DFT (PBEsol) gives a neutral Y vacancy in YNi₄Sb₂ [P4₂/mnm] (28-atom supercell, referenced to the pure elements) an E_f of 2.72 eV.

r2SCAN meta-GGA predicts that a neutral La vacancy (13-fold site) in La₃GeN [C2/m] (30-atom supercell, referenced to the pure elements) has an E_f of 0.59 eV.

HSE06 hybrid DFT predicts that a neutral Si-on-Pt antisite defect (3-fold site) in Sr₂Pt₄Si₃ [C2] (36-atom supercell, referenced to the pure elements) (remark: doubtful: it includes the strain energy of another functional's geometry) has an E_f of 1.39 eV.

optPBE-vdW gives a neutral N vacancy (site 6 of 8) in YSc₃Al₄N₈ [Cm] (48-atom supercell, referenced to the pure elements) (remark: doubtful: it includes the strain energy of another functional's geometry) an E_f of 4.22 eV.